Simulation summary

We ran ωB97M-V/SMD//B3LYP-D4 with no outer waters on aqueous [NbO(C3H2O4)(OH)(H2O)2] (distorted octahedral, singlet, ligand bound by 2 carboxyl O; ligand, in any protonation state: malonate) and found that its min. WBI, Nb–O(ligand carboxyl) is 0.50, its highest Nb–O(carboxyl) Wiberg bond order is 0.62, its Nb–oxo Wiberg bond index is 1.90, its Wiberg bond index (WBI) between Nb and the hydroxo ligand is 0.91, its minimum Nb–water Wiberg bond order is 0.20 and its largest Nb–water Wiberg bond order is 0.35.